First-principles data

At the r2SCAN meta-GGA level, an O atom (bonded to 2 In, 1 Ga and 1 Zn; 2.83 Å from the defect) at an O vacancy holding one H (charge +1; as H on metal; the missing O was bonded to 1 In and 2 Ga; nearest metals Ga at 1.5 Å, Ga at 2.0 Å, In at 2.5 Å, In at 3.2 Å and Ga at 3.6 Å) in amorphous InGaZnO$_4$ generated with a cooling rate of 3 K/ps (remark: not checked against measurements; a learned potential made the glass; includes a lasting rearrangement of the glass; without the cell's charged background, about 0.2 eV higher per unit of positive charge; with the core hole its sign may differ) shows a ΔE$_B$(O 1s, initial state) with respect to the pristine-film O average of 0.46 eV and an initial-state ΔBE(O 1s) vs. the same atom without the defect of 0.24 eV.
At the transition-state theory on ωB97M-V//r2SCAN+rVV10 level, the reaction O-H* + HfCpCl3 → O-Hf(C5H5)Cl2* + HCl (HfCpCl3 = trichloro(cyclopentadienyl)hafnium) at a full inhibitor layer of acetic acid (bound by AcOH + OH* → C2H3O2* + H2O; 3.4 per nm²) on a-SiO$_2$ with an OH site density of 4.1 sites/nm² (supercell area 1.45 nm², p$_{gas}$ = 10 Pa) (remark: not checked against measurements; an unconfirmed saddle; one patch of a glass that a learned potential made; the separated products may be too high; the slab has a lower form; with estimated vibrations) shows a log10(r$_{net}$ / s⁻¹) per site at 150 °C, competing reactions neglected of -7.7, a log10(r$_{net}$ / s⁻¹) per site at 250 °C, competing reactions neglected of -6.7 and a log10(r$_{net}$ / s⁻¹) per site at 350 °C, competing reactions neglected of -6.0.